Relaxed structures from a DFT study of Sb on Si's site next to a vacancy of Si in SiGe (F-43m)

They can include metastable forms and reference structures, such as a clean host or a free molecule. Learned potentials proposed many of the starting structures, and made any amorphous part.

A periodic cell (Ge108SbSi106, charge +1), relaxed in HSE06:
215
Lattice="-0.0001 0 -16.6403 16.6402 0 0.0001 0 -16.6402 0" pbc="T T T"
Ge 5.569 -5.569 -16.558
Ge 2.275 -2.275 -16.488
Ge 0.202 -0.202 -16.54
Si 6.911 -15.255 -15.269
Si 12.495 -15.265 -15.259
Si 4.156 -12.501 -15.268
Si 9.705 -12.483 -15.263
Si 15.265 -12.495 -15.259
Si 1.383 -9.709 -15.264
Si 6.931 -9.713 -15.263
Si 12.483 -9.705 -15.263
Si 9.713 -6.931 -15.263
Si 15.255 -6.911 -15.269
Si 12.501 -4.156 -15.268
Si 9.709 -1.383 -15.264
Si 1.413 -15.262 -15.198
Si 4.132 -6.943 -15.232
Si 1.338 -4.11 -15.208
Si 6.943 -4.132 -15.232
Si 15.262 -1.414 -15.197
Si 4.11 -1.338 -15.208
Ge 5.547 -13.864 -13.866
Ge 11.098 -13.867 -13.882
Ge 2.77 -11.104 -13.885
Ge 8.324 -11.092 -13.872
Ge 13.867 -11.098 -13.882
Ge 0 -8.308 -13.887
Ge 5.548 -8.329 -13.867
Ge 11.091 -8.324 -13.872
Ge 2.773 -5.515 -13.865
Ge 8.329 -5.548 -13.867
Ge 13.863 -5.547 -13.866
Ge 5.515 -2.774 -13.865
Ge 11.104 -2.771 -13.885
Ge 8.308 0 -13.887
Ge 2.798 -16.593 -13.773
Ge 13.867 -16.629 -13.849
Ge 16.629 -13.868 -13.849
Ge 16.593 -2.798 -13.773
Si 9.701 -15.254 -12.5
Si 15.248 -15.248 -12.463
Si 1.391 -12.477 -12.48
Si 6.937 -12.476 -12.485
Si 12.477 -12.477 -12.49
Si 4.155 -9.718 -12.491
Si 9.706 -9.707 -12.482
Si 15.254 -9.702 -12.5
Si 1.377 -6.924 -12.493
Si 6.935 -6.935 -12.486
Si 12.476 -6.937 -12.485
Si 4.159 -4.159 -12.462
Si 9.718 -4.155 -12.491
Si 1.381 -1.381 -12.452
Si 6.923 -1.377 -12.492
Si 12.476 -1.391 -12.48
Si 4.187 -15.215 -12.423
Si 15.214 -4.187 -12.423
Ge 5.564 -16.634 -11.077
Ge 11.083 -16.637 -11.106
Ge 16.633 -16.633 -11.078
Ge 8.326 -13.865 -11.102
Ge 13.856 -13.856 -11.09
Ge 2.774 -13.841 -11.071
Ge 5.548 -11.09 -11.099
Ge 11.093 -11.094 -11.095
Ge 16.637 -11.083 -11.106
Ge 2.771 -8.322 -11.112
Ge 8.32 -8.32 -11.094
Ge 13.865 -8.326 -11.102
Ge 5.554 -5.554 -11.092
Ge 16.634 -5.564 -11.077
Ge 11.09 -5.548 -11.099
Ge 2.772 -2.772 -11.081
Ge 8.322 -2.771 -11.112
Ge 13.841 -2.774 -11.071
Si 1.384 -15.242 -9.706
Si 6.952 -15.249 -9.699
Si 12.463 -15.249 -9.716
Si 4.163 -12.46 -9.697
Si 9.707 -12.481 -9.708
Si 15.249 -12.463 -9.716
Si 1.385 -9.703 -9.712
Si 6.933 -9.707 -9.709
Si 12.481 -9.707 -9.708
Si 15.248 -6.952 -9.699
Si 4.162 -6.948 -9.72
Si 9.707 -6.933 -9.709
Si 1.384 -4.167 -9.708
Si 6.948 -4.162 -9.72
Si 12.46 -4.164 -9.697
Si 4.167 -1.384 -9.708
Si 9.703 -1.385 -9.712
Si 15.242 -1.384 -9.706
Ge 2.774 -16.635 -8.334
Ge 8.331 -16.637 -8.311
Ge 13.849 -16.634 -8.334
Ge 5.557 -13.853 -8.33
Ge 11.088 -13.865 -8.314
Ge 16.634 -13.849 -8.334
Ge 2.771 -11.085 -8.313
Ge 8.32 -11.094 -8.322
Ge 13.865 -11.088 -8.314
Ge 5.546 -8.326 -8.319
Ge 11.094 -8.32 -8.322
Ge 16.637 -8.331 -8.311
Ge 2.775 -5.563 -8.34
Ge 13.853 -5.557 -8.33
Ge 8.326 -5.546 -8.319
Ge 5.563 -2.775 -8.34
Ge 11.085 -2.771 -8.313
Ge 16.635 -2.774 -8.334
Si 4.161 -15.24 -6.961
Si 15.233 -15.233 -6.972
Si 4.178 -4.178 -6.981
Si 15.24 -4.161 -6.961
Si 1.384 -1.384 -6.959
Si 9.713 -15.255 -6.916
Si 1.379 -12.481 -6.933
Si 6.937 -12.479 -6.928
Si 12.478 -12.478 -6.93
Si 4.16 -9.709 -6.925
Si 9.708 -9.708 -6.935
Si 15.255 -9.713 -6.916
Si 1.39 -6.933 -6.938
Si 6.939 -6.939 -6.937
Si 12.479 -6.937 -6.928
Si 9.709 -4.16 -6.925
Si 6.933 -1.39 -6.938
Si 12.481 -1.38 -6.933
Ge 5.542 -16.617 -5.578
Ge 16.617 -16.617 -5.61
Ge 2.777 -13.878 -5.56
Ge 5.546 -5.546 -5.563
Ge 16.617 -5.542 -5.578
Ge 2.795 -2.795 -5.618
Ge 13.878 -2.777 -5.56
Ge 8.317 -13.867 -5.536
Ge 13.867 -13.867 -5.548
Ge 0 -11.107 -5.531
Ge 5.544 -11.102 -5.538
Ge 11.092 -11.092 -5.544
Ge 2.766 -8.324 -5.545
Ge 8.323 -8.323 -5.546
Ge 13.867 -8.317 -5.536
Ge 11.102 -5.545 -5.538
Ge 8.324 -2.766 -5.545
Ge 11.107 0 -5.531
Si 1.374 -15.288 -4.196
Si 6.917 -15.26 -4.159
Si 4.147 -12.497 -4.159
Si 9.713 -12.484 -4.154
Si 1.384 -9.711 -4.151
Si 6.935 -9.711 -4.158
Si 12.484 -9.713 -4.154
Si 4.171 -6.94 -4.175
Si 9.711 -6.935 -4.158
Si 15.26 -6.918 -4.159
Si 6.94 -4.172 -4.175
Si 1.364 -4.115 -4.227
Si 12.497 -4.147 -4.159
Si 4.115 -1.364 -4.227
Si 9.711 -1.384 -4.151
Si 15.288 -1.374 -4.196
Si 12.505 -15.258 -4.146
Si 15.258 -12.505 -4.146
Ge 2.66 -5.603 -2.875
Ge 5.603 -2.66 -2.875
Ge 8.328 -16.625 -2.772
Ge 0.022 -13.909 -2.775
Ge 5.466 -13.945 -2.771
Ge 11.11 -13.872 -2.771
Ge 2.768 -11.106 -2.77
Ge 8.305 -11.115 -2.771
Ge 13.872 -11.11 -2.771
Ge 5.54 -8.325 -2.772
Ge 11.115 -8.305 -2.77
Ge 16.625 -8.328 -2.772
Ge 8.325 -5.54 -2.772
Ge 13.945 -5.466 -2.771
Ge 11.106 -2.768 -2.77
Ge 0.232 -2.538 -2.808
Ge 2.538 -0.232 -2.808
Ge 13.909 -0.022 -2.775
Si 4.009 -15.396 -1.418
Si 15.407 -15.407 -1.375
Si 9.716 -15.247 -1.386
Si 1.385 -12.502 -1.387
Si 6.891 -12.524 -1.395
Si 12.532 -12.532 -1.381
Si 4.155 -9.715 -1.388
Si 9.719 -9.719 -1.391
Si 15.247 -9.716 -1.386
Si 1.354 -6.938 -1.376
Si 6.923 -6.923 -1.402
Si 12.524 -6.891 -1.395
Si 9.715 -4.155 -1.388
Si 15.396 -4.009 -1.418
Si 6.938 -1.354 -1.376
Si 12.502 -1.385 -1.387
Sb 3.944 -3.944 -1.306
Ge 13.956 -13.956 -0.004
Ge 2.76 -13.904 -0.004
Ge 8.31 -13.872 -0.006
Ge 0.002 -11.103 -0.008
Ge 5.541 -11.106 -0.006
Ge 11.12 -11.12 -0.006
Ge 2.768 -8.32 -0.011
Ge 8.32 -8.32 -0.002
Ge 13.872 -8.31 -0.006
Ge 0.004 -5.495 -0.004
Ge 11.106 -5.541 -0.006
Ge 8.32 -2.768 -0.011
Ge 13.904 -2.76 -0.004
Ge 5.495 -0.004 -0.004
Ge 11.103 -0.002 -0.008

A periodic cell (Ge108SbSi106, charge +1), relaxed in HSE06:
215
Lattice="-0.0001 0 -16.6403 16.6402 0 0.0001 0 -16.6402 0" pbc="T T T"
Ge 8.088 -2.539 -16.61
Ge 5.781 -0.231 -16.61
Ge 5.66 -5.603 -16.542
Ge 2.717 -2.66 -16.542
Si 1.402 -15.26 -15.258
Si 12.455 -15.258 -15.271
Si 4.173 -12.497 -15.258
Si 9.702 -12.505 -15.271
Si 15.247 -12.484 -15.263
Si 1.385 -9.711 -15.259
Si 6.936 -9.711 -15.266
Si 12.476 -9.713 -15.263
Si 9.7 -6.918 -15.258
Si 15.249 -6.935 -15.259
Si 12.463 -4.147 -15.258
Si 15.249 -1.384 -15.266
Si 6.946 -15.289 -15.222
Si 4.148 -6.94 -15.242
Si 1.38 -4.172 -15.242
Si 6.956 -4.115 -15.19
Si 4.204 -1.364 -15.19
Si 9.671 -1.374 -15.222
Ge 0.002 -13.867 -13.881
Ge 5.542 -13.878 -13.857
Ge 11.093 -13.867 -13.869
Ge 2.775 -11.102 -13.879
Ge 8.32 -11.107 -13.886
Ge 13.868 -11.092 -13.873
Ge 5.554 -8.324 -13.872
Ge 11.093 -8.317 -13.881
Ge 16.637 -8.324 -13.871
Ge 2.774 -5.546 -13.854
Ge 13.858 -5.544 -13.879
Ge 11.082 -2.777 -13.857
Ge 16.636 -2.766 -13.872
Ge 13.853 0 -13.886
Ge 2.778 -16.617 -13.839
Ge 8.342 -16.618 -13.807
Ge 8.343 -5.542 -13.838
Ge 5.524 -2.796 -13.799
Si 15.247 -15.255 -12.501
Si 4.159 -15.24 -12.456
Si 1.383 -12.479 -12.489
Si 6.94 -12.481 -12.484
Si 12.482 -12.478 -12.487
Si 4.16 -9.709 -12.492
Si 9.705 -9.713 -12.501
Si 15.252 -9.708 -12.481
Si 1.381 -6.939 -12.48
Si 6.93 -6.933 -12.479
Si 12.481 -6.937 -12.489
Si 9.72 -4.161 -12.456
Si 15.251 -4.16 -12.492
Si 1.386 -1.39 -12.479
Si 6.936 -1.384 -12.458
Si 12.479 -1.38 -12.484
Si 9.727 -15.233 -12.445
Si 4.142 -4.178 -12.436
Ge 5.545 -16.635 -11.083
Ge 11.111 -16.634 -11.083
Ge 16.629 -16.637 -11.106
Ge 2.763 -13.853 -11.087
Ge 13.872 -13.865 -11.103
Ge 8.326 -13.849 -11.083
Ge -0.001 -11.094 -11.095
Ge 5.549 -11.085 -11.104
Ge 11.095 -11.088 -11.103
Ge 2.774 -8.326 -11.098
Ge 8.323 -8.331 -11.106
Ge 13.866 -8.32 -11.095
Ge 5.545 -5.563 -11.077
Ge 11.107 -5.557 -11.086
Ge 16.634 -5.546 -11.098
Ge 2.757 -2.775 -11.077
Ge 8.325 -2.774 -11.083
Ge 13.875 -2.771 -11.104
Si 1.368 -15.248 -9.718
Si 6.936 -15.242 -9.711
Si 12.497 -15.249 -9.701
Si 4.156 -12.46 -9.72
Si 9.711 -12.463 -9.701
Si 15.253 -12.481 -9.709
Si 1.387 -9.707 -9.709
Si 6.935 -9.703 -9.705
Si 12.479 -9.707 -9.709
Si 9.712 -6.952 -9.718
Si 4.158 -6.948 -9.697
Si 15.253 -6.933 -9.708
Si 1.372 -4.162 -9.698
Si 6.936 -4.167 -9.709
Si 12.5 -4.163 -9.72
Si 4.153 -1.384 -9.709
Si 9.718 -1.384 -9.711
Si 15.257 -1.385 -9.705
Ge 2.755 -16.634 -8.34
Ge 8.327 -16.633 -8.339
Ge 13.877 -16.637 -8.311
Ge 11.104 -13.856 -8.327
Ge 16.634 -13.865 -8.315
Ge 5.546 -13.841 -8.346
Ge 2.772 -11.09 -8.318
Ge 8.323 -11.083 -8.311
Ge 13.866 -11.094 -8.322
Ge -0.001 -8.32 -8.323
Ge 5.549 -8.322 -8.305
Ge 11.095 -8.326 -8.315
Ge 2.766 -5.554 -8.325
Ge 8.326 -5.564 -8.34
Ge 13.87 -5.548 -8.318
Ge -0.002 -2.771 -8.305
Ge 5.548 -2.772 -8.336
Ge 11.119 -2.774 -8.346
Si 4.133 -15.215 -6.994
Si 9.712 -15.248 -6.954
Si 4.161 -4.159 -6.955
Si 9.745 -4.187 -6.994
Si 6.939 -1.381 -6.965
Si 15.259 -15.254 -6.917
Si 1.383 -12.476 -6.932
Si 6.928 -12.477 -6.937
Si 12.483 -12.477 -6.927
Si 4.165 -9.718 -6.926
Si 9.706 -9.702 -6.917
Si 15.254 -9.707 -6.935
Si 1.385 -6.935 -6.931
Si 6.942 -6.923 -6.924
Si 12.484 -6.937 -6.932
Si 15.242 -4.155 -6.926
Si 1.396 -1.377 -6.924
Si 12.483 -1.391 -6.937
Ge 5.522 -16.593 -5.644
Ge 11.092 -16.629 -5.568
Ge 2.773 -13.864 -5.551
Ge 8.331 -13.868 -5.568
Ge 2.772 -8.329 -5.551
Ge 5.546 -5.515 -5.551
Ge 11.097 -5.547 -5.551
Ge 16.631 -5.548 -5.55
Ge 2.805 -2.774 -5.551
Ge 8.367 -2.798 -5.644
Ge 13.862 -13.868 -5.535
Ge 5.549 -11.104 -5.532
Ge 11.093 -11.098 -5.535
Ge 16.636 -11.092 -5.545
Ge 8.32 -8.308 -5.53
Ge 13.869 -8.324 -5.545
Ge 13.856 -2.771 -5.532
Ge 0.012 0 -5.53
Si 6.907 -15.262 -4.219
Si 12.465 -15.265 -4.158
Si 9.695 -12.495 -4.158
Si 15.255 -12.483 -4.154
Si 1.389 -9.713 -4.154
Si 6.937 -9.709 -4.153
Si 12.477 -9.705 -4.154
Si 4.188 -6.943 -4.185
Si 15.247 -6.931 -4.154
Si 1.376 -4.132 -4.185
Si 6.982 -4.11 -4.209
Si 9.698 -1.413 -4.219
Si 15.251 -1.383 -4.153
Si 4.21 -1.337 -4.209
Si 1.409 -15.255 -4.148
Si 4.164 -12.501 -4.149
Si 9.705 -6.911 -4.148
Si 12.459 -4.156 -4.149
Ge 2.751 -5.569 -2.859
Ge 6.045 -2.275 -2.929
Ge 8.117 -0.203 -2.876
Ge 11.004 -13.957 -2.772
Ge 0.01 -13.872 -2.77
Ge 5.56 -13.905 -2.773
Ge 2.779 -11.106 -2.771
Ge 8.318 -11.103 -2.769
Ge 13.84 -11.12 -2.771
Ge 0 -8.32 -2.775
Ge 5.552 -8.32 -2.766
Ge 11.088 -8.31 -2.77
Ge 8.316 -5.496 -2.772
Ge 13.854 -5.541 -2.771
Ge 0 -2.768 -2.766
Ge 11.056 -2.76 -2.772
Ge 2.824 -0.004 -2.772
Ge 13.857 -0.002 -2.768
Sb 4.376 -3.944 -1.47
Si 4.31 -15.396 -1.359
Si 9.552 -15.408 -1.402
Si 15.244 -15.247 -1.391
Si 1.429 -12.524 -1.381
Si 6.935 -12.502 -1.39
Si 12.428 -12.532 -1.395
Si 4.165 -9.715 -1.388
Si 9.713 -9.716 -1.391
Si 15.241 -9.719 -1.386
Si 1.397 -6.923 -1.375
Si 6.966 -6.938 -1.4
Si 12.436 -6.891 -1.381
Si 15.245 -4.155 -1.388
Si 9.564 -4.009 -1.359
Si 1.382 -1.354 -1.4
Si 12.458 -1.385 -1.39
Ge 16.632 -16.625 -0.004
Ge 2.854 -13.945 -0.006
Ge 8.298 -13.91 -0.002
Ge 13.85 -13.872 -0.006
Ge 0.015 -11.115 -0.006
Ge 5.552 -11.106 -0.007
Ge 11.089 -11.11 -0.006
Ge 2.78 -8.325 -0.004
Ge 8.335 -8.328 -0.004
Ge 13.845 -8.305 -0.006
Ge 11.015 -5.466 -0.006
Ge 16.635 -5.54 -0.004
Ge 13.854 -2.768 -0.006
Ge 11.05 -0.022 -0.001

A periodic cell (Ge108SbSi106, charge -1, net moment 2 μB), relaxed in HSE06:
215
Lattice="-0.0001 0 -16.6403 16.6402 0 0.0001 0 -16.6402 0" pbc="T T T"
Ge 5.652 -5.602 -16.54
Ge 2.717 -2.667 -16.54
Si 1.401 -15.254 -15.258
Si 6.9 -15.308 -15.271
Si 12.453 -15.267 -15.273
Si 4.166 -12.495 -15.257
Si 9.693 -12.507 -15.273
Si 15.247 -12.486 -15.261
Si 1.385 -9.712 -15.256
Si 6.935 -9.711 -15.264
Si 12.474 -9.713 -15.261
Si 9.706 -6.919 -15.258
Si 15.248 -6.935 -15.256
Si 12.465 -4.154 -15.257
Si 9.652 -1.42 -15.271
Si 15.249 -1.385 -15.264
Si 4.155 -6.945 -15.24
Si 1.375 -4.165 -15.24
Si 6.995 -4.102 -15.239
Si 4.218 -1.325 -15.239
Ge 2.782 -16.631 -13.855
Ge 8.325 -16.634 -13.866
Ge 0.001 -13.87 -13.878
Ge 5.554 -13.883 -13.874
Ge 11.088 -13.872 -13.873
Ge 2.777 -11.102 -13.874
Ge 8.319 -11.106 -13.882
Ge 13.865 -11.095 -13.872
Ge -0.001 -8.321 -13.87
Ge 5.553 -8.329 -13.864
Ge 11.09 -8.318 -13.878
Ge 2.777 -5.543 -13.858
Ge 8.329 -5.538 -13.855
Ge 13.858 -5.543 -13.874
Ge 5.539 -2.781 -13.856
Ge 11.077 -2.766 -13.874
Ge 16.631 -2.767 -13.864
Ge 13.854 0 -13.882
Si 9.706 -15.254 -12.477
Si 15.248 -15.256 -12.495
Si 4.16 -15.243 -12.471
Si 1.384 -12.482 -12.486
Si 6.932 -12.484 -12.487
Si 12.477 -12.483 -12.489
Si 4.16 -9.712 -12.483
Si 9.704 -9.712 -12.495
Si 15.251 -9.709 -12.483
Si 1.385 -6.934 -12.48
Si 6.936 -6.931 -12.481
Si 12.478 -6.936 -12.486
Si 4.161 -4.159 -12.467
Si 9.717 -4.16 -12.471
Si 15.248 -4.16 -12.483
Si 1.388 -1.384 -12.481
Si 6.935 -1.385 -12.482
Si 12.476 -1.388 -12.487
Ge 11.099 -16.637 -11.096
Ge 2.77 -13.861 -11.09
Ge 8.323 -13.861 -11.096
Ge 13.868 -13.868 -11.101
Ge 0 -11.094 -11.096
Ge 5.551 -11.09 -11.097
Ge 11.092 -11.092 -11.101
Ge 2.776 -8.321 -11.095
Ge 8.321 -8.326 -11.102
Ge 13.866 -8.32 -11.096
Ge 5.548 -5.551 -11.089
Ge 11.099 -5.55 -11.09
Ge -0.002 -5.544 -11.095
Ge 2.769 -2.772 -11.089
Ge 8.321 -2.771 -11.094
Ge 13.87 -2.769 -11.097
Ge 5.548 0.002 -11.094
Ge 16.634 0.001 -11.102
Si 1.378 -15.253 -9.712
Si 12.486 -15.253 -9.708
Si 6.936 -15.248 -9.712
Si 4.159 -12.47 -9.715
Si 9.707 -12.474 -9.708
Si 15.252 -12.482 -9.709
Si 1.387 -9.707 -9.708
Si 6.934 -9.7 -9.705
Si 12.478 -9.708 -9.709
Si 4.162 -6.936 -9.702
Si 9.707 -6.942 -9.712
Si 15.253 -6.933 -9.708
Si 1.384 -4.158 -9.702
Si 6.936 -4.16 -9.708
Si 12.49 -4.16 -9.715
Si 4.16 -1.384 -9.708
Si 9.712 -1.384 -9.712
Si 15.26 -1.386 -9.705
Ge 2.767 -16.637 -8.328
Ge 8.324 -16.636 -8.329
Ge 5.548 -13.852 -8.336
Ge 11.097 -13.863 -8.325
Ge 16.637 -13.867 -8.317
Ge 2.774 -11.094 -8.321
Ge 8.321 -11.086 -8.32
Ge 13.866 -11.094 -8.321
Ge 0 -8.319 -8.322
Ge 5.551 -8.313 -8.307
Ge 11.093 -8.323 -8.317
Ge 8.323 -5.553 -8.328
Ge 2.775 -5.544 -8.319
Ge 13.866 -5.546 -8.321
Ge 0.007 -2.768 -8.307
Ge 5.552 -2.768 -8.324
Ge 11.108 -2.772 -8.336
Ge 13.874 0.001 -8.319
Si 4.153 -15.234 -6.964
Si 9.726 -4.167 -6.964
Si 9.71 -15.25 -6.941
Si 15.256 -15.255 -6.924
Si 1.387 -12.48 -6.932
Si 6.934 -12.476 -6.939
Si 12.48 -12.48 -6.931
Si 4.165 -9.715 -6.933
Si 9.705 -9.704 -6.924
Si 15.254 -9.706 -6.934
Si 1.388 -6.932 -6.934
Si 6.935 -6.916 -6.916
Si 12.48 -6.933 -6.932
Si 4.165 -4.155 -6.936
Si 15.245 -4.155 -6.933
Si 1.404 -1.385 -6.916
Si 6.94 -1.38 -6.941
Si 12.484 -1.385 -6.939
Ge 5.537 -16.607 -5.59
Ge 8.319 -13.867 -5.557
Ge 2.776 -8.327 -5.554
Ge 16.633 -5.544 -5.554
Ge 8.353 -2.783 -5.59
Ge 11.094 -0.001 -5.557
Ge 2.776 -13.868 -5.548
Ge 13.862 -13.869 -5.539
Ge -0.001 -11.093 -5.546
Ge 5.548 -11.101 -5.539
Ge 11.091 -11.098 -5.539
Ge 8.321 -8.31 -5.536
Ge 13.867 -8.321 -5.546
Ge 5.563 -5.501 -5.526
Ge 11.093 -5.544 -5.548
Ge 2.819 -2.757 -5.526
Ge 13.86 -2.772 -5.539
Ge 0.01 0.001 -5.536
Si 6.947 -15.272 -4.181
Si 12.466 -15.259 -4.159
Si 4.169 -12.498 -4.15
Si 9.701 -12.494 -4.159
Si 15.255 -12.483 -4.157
Si 1.39 -9.71 -4.158
Si 6.936 -9.708 -4.156
Si 12.477 -9.705 -4.157
Si 4.181 -6.941 -4.184
Si 15.25 -6.93 -4.157
Si 12.462 -4.151 -4.15
Si 1.379 -4.139 -4.184
Si 9.688 -1.373 -4.181
Si 15.252 -1.384 -4.156
Si 1.407 -15.262 -4.148
Si 9.698 -6.913 -4.148
Si 6.94 -4.07 -4.148
Si 4.25 -1.38 -4.148
Ge 0.008 -13.872 -2.773
Ge 5.554 -13.906 -2.775
Ge 11.029 -13.931 -2.762
Ge 2.777 -11.104 -2.775
Ge 8.317 -11.104 -2.77
Ge 13.845 -11.115 -2.772
Ge 5.551 -8.317 -2.767
Ge 11.089 -8.312 -2.773
Ge 16.629 -8.331 -2.774
Ge 2.719 -5.601 -2.845
Ge 8.318 -5.492 -2.777
Ge 13.856 -5.542 -2.775
Ge 0.003 -2.769 -2.767
Ge 11.054 -2.766 -2.775
Ge 8.134 -0.186 -2.777
Ge 2.828 -0.001 -2.776
Ge 13.856 -0.003 -2.77
Ge 6.065 -2.255 -2.737
Sb 4.325 -3.995 -1.482
Si 9.59 -15.37 -1.421
Si 15.244 -15.249 -1.391
Si 1.408 -12.503 -1.382
Si 6.933 -12.506 -1.391
Si 12.443 -12.517 -1.397
Si 4.165 -9.715 -1.389
Si 9.712 -9.716 -1.391
Si 15.239 -9.722 -1.387
Si 1.375 -6.944 -1.375
Si 6.965 -6.932 -1.4
Si 12.457 -6.912 -1.382
Si 15.245 -4.155 -1.389
Si 1.388 -1.355 -1.4
Si 12.454 -1.387 -1.391
Si 4.259 -15.346 -1.343
Si 9.615 -4.061 -1.343
Ge 8.108 -2.569 -0.096
Ge 5.752 -0.212 -0.097
Ge 16.635 -16.627 -0.004
Ge 2.82 -13.91 -0.016
Ge 8.299 -13.915 -0.003
Ge 13.85 -13.873 -0.004
Ge 0.005 -11.106 -0.006
Ge 5.552 -11.107 -0.006
Ge 11.087 -11.11 -0.004
Ge 2.779 -8.327 -0.002
Ge 8.334 -8.325 -0.005
Ge 13.854 -8.315 -0.006
Ge 11.05 -5.5 -0.016
Ge 16.633 -5.541 -0.002
Ge 13.853 -2.768 -0.006
Ge 11.045 -0.021 -0.003
